Relaxed structures from a DFT study of N on As's site at the As core of the 90° Shockley partial in GaAs (F-43m)

They can include metastable forms and reference structures, such as a clean host or a free molecule. Learned potentials proposed many of the starting structures, and made any amorphous part.

The defect in the dipole's cell (As287Ga288N), relaxed in r2SCAN:
576
Lattice="19.6274 -19.6999 0.0151 21.968 19.6999 -0.0305 0 0 16.0337" pbc="T T T"
As 10.974 -10.293 0.007
As 17.963 -10.258 0.005
As 24.881 -10.224 0.006
Ga 20.282 -9.435 0.006
Ga 27.184 -9.412 0
As 20.321 -6.978 0.011
As 27.209 -6.972 0.015
Ga 15.696 -6.155 0.002
Ga 29.511 -6.163 0.034
Ga 8.602 -6.137 0.008
Ga 22.64 -6.15 0.011
As 8.511 -3.67 0.012
As 15.822 -3.693 0.004
As 22.755 -3.696 0.018
As 29.572 -3.725 0.037
Ga 3.817 -2.876 0.001
Ga 18.185 -2.877 0.012
Ga 25.075 -2.861 0.009
As 18.519 -0.429 0.013
As 25.39 -0.421 0.007
Ga 20.851 0.421 0.002
As 28.124 2.802 0.003
As 21.142 2.868 0.008
As 14.353 3.005 0
Ga 30.55 3.469 0.03
Ga 23.482 3.697 0.007
Ga 16.645 3.757 0.004
As 30.603 6.002 -0.008
As 16.71 6.191 0.007
As 23.586 6.156 0.004
Ga 19.01 6.993 0.001
Ga 25.92 6.965 0.006
As 12.13 9.436 -0.012
As 19.027 9.438 -0.002
As 25.951 9.429 -0.005
Ga 28.282 10.237 -0.001
Ga 14.421 10.254 0.008
Ga 21.326 10.262 -0.009
As 14.383 12.697 0.025
As 21.286 12.718 -0.021
As 28.254 12.71 -0.016
Ga 23.589 13.537 -0.022
As 3.467 -0.419 0.053
Ga 7.899 0.426 0.065
Ga 31.865 -2.925 0.208
Ga 13.898 0.621 0.254
As 32.399 -0.542 0.585
Ga 11.626 0.621 1.333
As 34.653 -0.626 1.719
Ga 12.174 -6.074 1.943
As 12.235 -3.582 1.861
Ga 39.258 0.421 1.926
As 10.964 2.94 1.905
As 16.971 -16.825 1.983
Ga 19.273 -15.988 1.997
As 19.162 -13.536 2.003
As 26.042 -13.496 1.992
Ga 14.455 -12.764 2.004
Ga 21.466 -12.71 2.006
As 14.46 -10.278 2.002
As 21.435 -10.257 2.008
As 28.306 -10.246 1.998
Ga 30.616 -9.489 2.009
Ga 9.816 -9.422 2.015
Ga 16.793 -9.444 2.011
Ga 23.738 -9.425 2.013
As 30.607 -7.07 2.016
As 16.836 -6.974 2.021
As 23.768 -6.976 2.016
As 9.829 -6.922 2.007
Ga 19.174 -6.158 2.018
Ga 26.075 -6.161 2.014
As 5.03 -3.683 2.014
As 19.297 -3.697 2.03
As 26.161 -3.712 2.017
Ga 35.091 -3.028 1.984
Ga 21.638 -2.864 2.021
Ga 28.469 -2.913 2.028
Ga 14.672 -2.826 1.988
As 28.72 -0.461 1.982
As 21.925 -0.413 2.026
Ga 4.64 0.43 2.049
Ga 17.487 0.426 2.037
Ga 24.27 0.426 1.998
As 4.236 2.876 1.993
As 17.714 2.877 2.012
As 24.623 2.869 2.015
Ga 34.117 3.54 1.982
Ga 20.028 3.699 2.015
Ga 27.005 3.663 2.017
Ga 6.487 3.768 1.961
Ga 13.211 3.832 1.98
As 34.091 6.048 1.979
As 27.084 6.131 2.01
As 13.266 6.25 2.007
As 20.131 6.153 2.008
Ga 29.447 6.886 2.008
Ga 8.7 7.027 1.955
Ga 15.574 7.002 2.006
Ga 22.444 6.981 2.008
As 15.574 9.438 2.008
As 22.477 9.441 1.998
As 29.469 9.39 1.995
Ga 17.872 10.244 2.001
Ga 24.793 10.261 1.998
As 17.831 12.689 1.989
As 24.766 12.725 1.986
Ga 20.117 13.524 1.981
Ga 27.086 13.549 1.991
As 20.008 15.979 1.959
Ga 22.287 16.812 1.961
As 21.964 19.27 1.955
Ga 32.893 -6.282 2.098
Ga 7.348 -2.812 2.054
As 15.18 -0.404 2.072
As 31.688 2.711 2.109
As 32.846 -3.866 2.203
As 7.03 -0.353 2.196
Ga 31.021 0.302 2.389
As 11.758 -0.368 3.669
Ga 35.688 0.392 3.812
Ga 11.172 -2.771 3.917
As 38.086 -0.434 3.883
Ga 9.855 3.818 3.937
As 20.432 -16.825 4.001
Ga 22.72 -15.986 4.009
As 15.67 -13.553 4.002
As 22.613 -13.539 4.011
Ga 17.989 -12.724 4.007
Ga 24.902 -12.711 4.01
As 10.98 -10.281 4.017
As 17.967 -10.263 4.011
As 24.863 -10.269 4.015
Ga 27.159 -9.465 4.008
Ga 13.3 -9.406 3.999
Ga 20.285 -9.44 4.014
As 20.325 -6.983 4.018
As 27.158 -7.037 4.018
As 13.322 -6.912 3.983
Ga 29.469 -6.321 4.021
Ga 22.641 -6.151 4.019
Ga 15.678 -6.121 4.022
Ga 8.674 -6.033 4.018
As 29.449 -3.914 4.018
As 36.242 -3.772 3.998
As 22.757 -3.697 4.024
As 15.772 -3.65 4.037
As 8.696 -3.515 4.023
Ga 3.792 -2.888 4.004
Ga 18.156 -2.856 4.031
Ga 25.077 -2.874 4.021
As 3.452 -0.43 4.004
As 25.333 -0.422 4.019
Ga 1.123 0.423 3.973
Ga 27.647 0.385 3.963
As 28.143 2.817 4.043
As 35.409 2.839 3.962
As 14.287 2.888 3.97
As 21.149 2.871 4.022
As 7.571 2.996 3.987
Ga 16.587 3.7 4.01
Ga 23.489 3.701 4.019
Ga 37.74 3.686 3.954
As 9.843 6.244 3.953
As 16.68 6.153 4.013
As 23.598 6.163 4.012
Ga 32.937 6.92 3.993
Ga 12.137 7.032 4.012
Ga 18.987 6.964 4.009
Ga 25.934 6.978 4.011
As 19.013 9.414 4.001
As 25.972 9.449 4.001
As 12.128 9.453 4.017
Ga 14.443 10.2 4.031
Ga 21.313 10.248 4
Ga 28.311 10.263 3.997
As 21.276 12.705 3.986
As 28.312 12.758 3.987
Ga 16.691 13.482 4.002
Ga 23.578 13.526 3.985
As 23.463 15.984 3.969
Ga 18.853 16.816 3.956
As 18.493 -0.408 4.089
Ga 14.06 0.422 4.066
Ga 20.849 0.422 4.056
Ga 30.57 3.58 4.101
As 30.597 6.071 4.056
As 14.426 12.621 4.056
Ga 31.669 -3.05 4.211
Ga 8.055 0.611 4.261
As 31.141 -0.656 4.739
Ga 10.319 0.614 5.35
As 28.87 -0.618 5.826
As 34.806 -0.489 5.871
Ga 39.254 0.415 5.896
As 10.941 2.935 5.919
As 21.986 19.281 5.945
As 16.955 -16.83 5.995
Ga 19.263 -15.997 6.006
As 19.157 -13.542 6.015
As 26.041 -13.495 6.027
Ga 14.501 -12.716 6.008
Ga 21.462 -12.718 6.018
As 21.43 -10.264 6.021
As 14.483 -10.244 6.001
As 28.308 -10.247 6.013
Ga 30.611 -9.467 6.04
Ga 9.818 -9.419 6.023
Ga 16.812 -9.43 6.014
Ga 23.732 -9.434 6.018
As 16.853 -6.967 6.014
As 23.758 -6.988 6.026
As 30.605 -7.043 6.049
As 9.829 -6.921 6.022
Ga 19.188 -6.152 6.022
Ga 26.066 -6.191 6.027
Ga 12.173 -6.072 6.007
As 5.006 -3.708 6.002
As 19.315 -3.695 6.024
As 26.133 -3.749 6.035
As 12.226 -3.576 6.005
Ga 28.439 -3.022 6.016
Ga 35.084 -2.952 5.983
Ga 21.657 -2.864 6.033
Ga 7.316 -2.834 6.007
As 21.983 -0.416 6.048
Ga 4.482 0.432 6.031
As 4.23 2.886 6.001
As 17.693 2.872 6.022
As 24.624 2.877 6.031
Ga 13.232 3.738 5.982
Ga 20.017 3.691 6.021
Ga 26.991 3.68 6.025
Ga 34.235 3.667 6.012
Ga 6.495 3.769 6.017
As 20.124 6.149 6.016
As 27.081 6.145 6.023
As 34.153 6.135 5.996
As 13.254 6.181 6.004
Ga 29.433 6.932 6.047
Ga 8.705 7.02 5.974
Ga 15.558 6.971 6.022
Ga 22.44 6.974 6.013
As 15.575 9.407 6.036
As 22.472 9.434 6.005
As 29.462 9.42 6.017
Ga 17.873 10.221 6.006
Ga 24.79 10.251 6.003
As 17.846 12.664 5.993
As 24.756 12.713 5.99
Ga 20.122 13.526 5.988
Ga 27.075 13.53 5.984
As 20.017 15.984 5.964
Ga 22.296 16.82 5.971
Ga 32.908 -6.297 6.072
As 32.878 -3.875 6.127
Ga 14.637 -2.796 6.064
As 6.778 -0.412 6.094
Ga 17.329 0.428 6.09
Ga 24.321 0.43 6.052
As 31.912 2.801 6.119
As 14.928 -0.341 6.206
Ga 32.572 0.417 6.383
As 10.191 -0.395 7.673
Ga 35.942 0.38 7.837
Ga 10.826 -2.796 7.918
As 38.244 -0.442 7.935
Ga 9.869 3.79 7.937
As 20.432 -16.824 8.012
Ga 22.72 -15.986 8.021
As 15.678 -13.54 8.016
As 22.622 -13.532 8.023
Ga 17.995 -12.713 8.022
Ga 24.903 -12.665 8.02
As 10.981 -10.275 8.03
As 17.97 -10.251 8.024
As 24.881 -10.225 8.024
Ga 13.311 -9.433 8.011
Ga 20.289 -9.43 8.027
Ga 27.186 -9.415 8.017
As 13.353 -6.953 7.991
As 20.329 -6.971 8.031
As 27.21 -6.973 8.033
Ga 8.601 -6.135 8.026
Ga 15.702 -6.148 8.022
Ga 22.65 -6.144 8.035
As 36.247 -3.801 7.966
As 8.509 -3.668 8.029
As 15.828 -3.687 8.023
As 22.775 -3.685 8.04
Ga 3.818 -2.876 8.018
Ga 18.192 -2.871 8.035
Ga 25.106 -2.859 8.046
As 18.533 -0.424 8.038
As 25.541 -0.421 7.992
Ga 1.114 0.42 8.013
Ga 20.872 0.42 8.04
Ga 27.961 0.397 8.016
As 28.197 2.841 8.009
As 35.441 2.813 8.001
As 7.623 2.895 8.001
As 21.144 2.87 8.029
As 14.35 3.005 8.019
Ga 23.483 3.7 8.032
Ga 37.746 3.7 7.986
Ga 16.641 3.76 8.024
As 30.613 6.05 8.044
As 9.837 6.222 7.975
As 16.708 6.193 8.029
As 23.586 6.158 8.023
Ga 32.938 6.928 8.008
Ga 12.136 7.006 8.007
Ga 19.007 6.994 8.02
Ga 25.92 6.963 8.026
As 12.129 9.436 8.022
As 19.026 9.439 8.017
As 25.951 9.429 8.013
Ga 14.433 10.219 8.042
Ga 28.278 10.245 8.015
Ga 21.325 10.264 8.008
As 21.286 12.719 7.997
As 28.252 12.715 8
Ga 16.695 13.462 7.989
Ga 23.589 13.539 7.995
As 23.48 15.997 7.981
Ga 18.861 16.794 7.971
Ga 29.517 -6.171 8.05
As 29.576 -3.723 8.058
As 3.468 -0.419 8.072
Ga 7.895 0.426 8.083
Ga 30.62 3.54 8.118
As 14.408 12.65 8.074
Ga 31.911 -3.028 8.186
Ga 13.894 0.622 8.272
As 32.467 -0.642 8.626
Ga 11.621 0.621 9.353
As 34.745 -0.637 9.696
As 12.235 -3.58 9.878
As 10.963 2.941 9.924
As 16.983 -16.823 10.009
Ga 19.282 -15.985 10.02
As 19.168 -13.532 10.024
As 26.045 -13.488 10.011
Ga 14.461 -12.764 10.022
Ga 21.472 -12.705 10.026
As 14.465 -10.276 10.021
As 21.444 -10.251 10.028
As 28.31 -10.23 10.02
Ga 30.614 -9.457 10.037
Ga 9.818 -9.414 10.037
Ga 16.797 -9.441 10.03
Ga 23.747 -9.415 10.033
As 16.843 -6.969 10.039
As 23.783 -6.967 10.037
As 9.829 -6.916 10.026
Ga 19.182 -6.153 10.038
Ga 12.175 -6.071 9.962
Ga 26.091 -6.144 10.039
As 5.028 -3.68 10.033
As 19.314 -3.691 10.048
As 26.195 -3.698 10.048
Ga 35.115 -3.052 9.978
Ga 21.661 -2.856 10.046
Ga 14.672 -2.825 10.005
As 22.006 -0.411 10.036
Ga 24.395 0.413 10.024
Ga 39.278 0.425 9.965
As 4.237 2.88 10.011
As 17.713 2.879 10.03
As 24.644 2.867 10.025
Ga 34.122 3.53 10.016
Ga 27.023 3.646 10.044
Ga 20.026 3.703 10.032
Ga 6.488 3.774 9.98
Ga 13.21 3.832 9.999
As 34.101 6.043 9.999
As 27.092 6.123 10.022
As 13.267 6.249 10.029
As 20.13 6.157 10.025
Ga 29.44 6.923 10.037
Ga 8.702 7.039 9.975
Ga 15.575 6.999 10.035
Ga 22.442 6.984 10.026
As 15.578 9.434 10.047
As 22.475 9.443 10.016
As 29.464 9.415 10.016
Ga 17.874 10.244 10.021
Ga 24.792 10.263 10.015
As 17.835 12.688 10.011
As 24.765 12.727 10.004
Ga 20.12 13.523 10.001
Ga 27.084 13.553 10.009
As 20.012 15.976 9.983
Ga 22.291 16.812 9.983
As 21.977 19.271 9.983
As 30.605 -7.029 10.055
Ga 32.898 -6.267 10.116
Ga 28.507 -2.895 10.082
Ga 7.346 -2.81 10.073
As 28.88 -0.465 10.095
As 15.178 -0.403 10.088
Ga 4.638 0.432 10.069
Ga 17.484 0.428 10.052
As 32.867 -3.851 10.23
As 7.028 -0.351 10.215
As 31.726 2.644 10.162
Ga 31.233 0.156 10.57
As 11.757 -0.369 11.687
Ga 11.172 -2.771 11.935
As 38.084 -0.438 11.907
Ga 35.674 0.359 11.861
As 20.441 -16.819 12.024
Ga 22.728 -15.976 12.029
As 15.669 -13.561 12.021
As 22.625 -13.525 12.03
Ga 17.988 -12.724 12.026
Ga 24.915 -12.686 12.029
As 10.982 -10.285 12.034
As 17.969 -10.264 12.029
As 24.889 -10.237 12.033
Ga 13.299 -9.408 12.017
Ga 20.289 -9.436 12.032
Ga 27.186 -9.406 12.028
As 20.335 -6.978 12.036
As 27.213 -6.964 12.042
As 13.323 -6.913 11.999
Ga 15.678 -6.122 12.038
Ga 22.654 -6.141 12.04
Ga 8.673 -6.03 12.037
As 36.239 -3.769 12.02
As 22.786 -3.688 12.044
As 8.695 -3.513 12.041
Ga 3.791 -2.887 12.025
Ga 18.158 -2.856 12.043
As 3.454 -0.427 12.027
Ga 1.126 0.426 12.002
Ga 20.866 0.42 12.048
As 35.419 2.813 11.981
As 14.288 2.887 11.987
As 21.154 2.87 12.03
As 7.573 3 12.005
Ga 16.588 3.699 12.029
Ga 23.496 3.695 12.03
Ga 37.742 3.679 11.977
Ga 9.855 3.824 11.955
As 16.682 6.151 12.036
As 23.599 6.159 12.023
As 9.845 6.251 11.971
Ga 32.935 6.914 12.009
Ga 12.137 7.042 12.029
Ga 18.988 6.967 12.028
Ga 25.934 6.974 12.022
As 19.014 9.418 12.022
As 25.972 9.447 12.014
As 12.128 9.466 12.034
Ga 21.314 10.25 12.019
Ga 28.306 10.275 12.018
As 21.276 12.706 12.008
As 28.309 12.766 12.007
Ga 16.688 13.49 12.02
Ga 23.578 13.527 12.004
As 23.462 15.984 11.991
Ga 18.851 16.813 11.979
Ga 29.517 -6.152 12.054
As 15.774 -3.65 12.052
As 29.581 -3.716 12.082
Ga 25.114 -2.855 12.062
Ga 31.789 -2.64 12.143
N 31.862 -0.739 12.105
As 18.504 -0.409 12.092
As 25.457 -0.416 12.058
Ga 14.059 0.421 12.082
As 28.157 2.817 12.064
Ga 30.56 3.594 12.095
As 30.596 6.08 12.057
Ga 14.436 10.229 12.058
As 14.414 12.656 12.091
Ga 27.84 0.348 12.168
Ga 8.056 0.614 12.279
Ga 10.32 0.616 13.367
Ga 32.311 0.197 13.663
As 34.714 -0.506 13.902
Ga 39.236 0.411 13.927
As 10.943 2.937 13.934
As 16.956 -16.832 14.017
Ga 19.264 -15.995 14.026
As 19.159 -13.539 14.032
As 26.046 -13.487 14.044
Ga 14.473 -12.749 14.023
Ga 21.465 -12.711 14.035
As 14.469 -10.269 14.016
As 21.439 -10.255 14.037
As 28.314 -10.23 14.028
Ga 9.817 -9.422 14.037
Ga 16.8 -9.443 14.03
Ga 23.743 -9.415 14.034
Ga 30.613 -9.436 14.048
As 16.846 -6.977 14.029
As 23.782 -6.967 14.043
As 9.829 -6.923 14.038
Ga 19.182 -6.158 14.035
Ga 12.171 -6.074 14.022
Ga 26.091 -6.14 14.047
As 5.007 -3.707 14.021
As 19.31 -3.7 14.036
As 12.226 -3.578 14.021
Ga 21.652 -2.868 14.04
Ga 35.067 -2.945 14.005
Ga 7.316 -2.833 14.025
As 21.969 -0.42 14.044
Ga 24.305 0.421 14.034
As 31.839 2.649 14.032
As 4.235 2.89 14.02
As 17.696 2.868 14.036
As 24.622 2.871 14.04
Ga 34.169 3.58 14.005
Ga 13.234 3.738 13.996
Ga 20.021 3.688 14.032
Ga 26.99 3.683 14.041
Ga 6.498 3.775 14.034
As 20.127 6.147 14.031
As 27.077 6.148 14.035
As 34.122 6.073 14.007
As 13.257 6.182 14.016
Ga 8.708 7.034 13.989
Ga 15.557 6.979 14.039
Ga 22.443 6.972 14.027
As 22.474 9.432 14.021
As 29.461 9.419 14.029
Ga 17.872 10.23 14.025
Ga 24.791 10.248 14.018
As 17.839 12.673 14.016
As 24.757 12.711 14.007
Ga 20.117 13.529 14.009
Ga 27.075 13.531 14.004
As 20.009 15.986 13.99
Ga 22.289 16.822 13.993
As 21.975 19.282 13.968
As 30.601 -7.008 14.059
Ga 32.869 -6.169 14.07
As 26.205 -3.698 14.064
As 32.81 -3.725 14.117
Ga 14.637 -2.797 14.078
Ga 28.496 -2.806 14.068
As 29.104 -0.457 14.095
As 6.78 -0.411 14.111
Ga 4.486 0.435 14.05
Ga 17.331 0.425 14.094
Ga 29.429 6.93 14.051
As 15.573 9.419 14.053
As 14.93 -0.343 14.218
As 10.193 -0.395 15.688
Ga 10.827 -2.796 15.934
As 38.177 -0.438 15.946
Ga 27.759 0.347 15.923
Ga 35.842 0.368 15.874
As 20.433 -16.825 16.029
Ga 22.72 -15.986 16.038
As 15.665 -13.549 16.031
As 22.622 -13.531 16.038
Ga 17.985 -12.719 16.036
Ga 24.902 -12.664 16.036
Ga 13.302 -9.444 16.023
As 13.348 -6.962 16.006
As 36.222 -3.788 15.998
Ga 1.113 0.419 16.029
As 35.41 2.806 16.007
As 7.625 2.895 16.017
Ga 37.722 3.691 15.997
Ga 9.871 3.792 15.951
As 9.839 6.223 15.986
Ga 32.921 6.904 16.01
Ga 12.138 7.007 16.015
Ga 16.681 13.477 16.01
As 23.481 15.996 15.997
Ga 18.839 16.803 15.991
